Simulation summary

DFT (PBE) predicts that manganese arsenide (space group Pnma) has a net magnetic moment of 0.81 μB/atom. Experiment gives MnAs (phase not stated) a saturation moment per atom of 1.7 μB (low-temperature saturation value). MS2 predicts that B2 AuMn (space group Pm-3m) (remark: not the ground state) has a net magnetic moment of 2.13 μB/atom. WC gives thallium nickelate (space group R3c) a net magnetic moment of 0.09 μB/atom. PBE+U predicts that V₃MnAg₂O₁₀ (space group Pm) has a net magnetic moment of 0.25 μB/atom. DFT (PBE) predicts that AlAgCoRu (space group F4̄3m) (using the RuRhAgAl cell parameters) has a net magnetic moment of 0.49 μB/atom. r2SCAN meta-GGA gives Pd₃PtCo₃W (space group P4̄m2) a net magnetic moment of 0.48 μB/atom. DFT (PBE) predicts that VTiO₃ (space group R3̄) (remark: not the ground state) has a net magnetic moment of 0.26 μB/atom. DFT (PBE) gives FeCuP (space group P6̄2m) a net magnetic moment of 0.63 μB/atom. r2SCAN meta-GGA predicts that ZrRuSr₂O₆ (space group P4/mmm) (P = 8 GPa) has a net magnetic moment of 0.20 μB/atom. DFT (PBE) predicts that Nb3CrO8 (space group Immm) has a net magnetic moment of 0.22 μB/atom. r2SCAN meta-GGA predicts that Co₂K₂F₇ (space group C2) has a net magnetic moment of 0.29 μB/atom. DFT (PBE) predicts that HfVCr4 (space group P-3m1) has a net magnetic moment of 0.00 μB/atom.